Simulation summary

[r²SCAN ΔSCF on r²SCAN+rVV10 geometries] bare bixbyite In2O3(111), surface In atom (bonded to 4 O, and to Cl of the adsorbate; 1.0 Å below the adsorbate-free surface's top heavy atom) beside reacted MoO2Cl2 (split into ClMoO2 (on In and O) and Cl (on In)), coverage 0.56 per nm² (remark: its lab check passed, but had no case like this; other products may be lower): indium 3d5/2 core-electron binding energy shift (ΔCEBE) from the same level in the substrate = 0.56 eV, initial-state part of BE(In 3d5/2) − BE(substrate In 3d5/2) = 0.49 eV, In 3d5/2 final-state shift vs. the substrate line = 0.07 eV
[HSE06 ΔSCF on r²SCAN+rVV10 geometries] a-InGaZnO₄ (6.9 OH/nm²), In atom (in C5H8InO3; bonded to 3 O, and to 2 O of the surface) of the adsorbed product of the step O-In(acac)2* + H2O → O-In(OH)(acac)* + Hacac (earlier: In(acac)3 binds at O-H and loses acac as Hacac), coverage 0.86 per nm² (remark: not checked against measurements; one small patch, and a learned potential made the glass; the surface is metastable, as it has a lower form; the product may have lower forms): core-level In 3d5/2 binding-energy shift (relative to In bonded to 6 O in gaseous In(acac)3) = -0.10 eV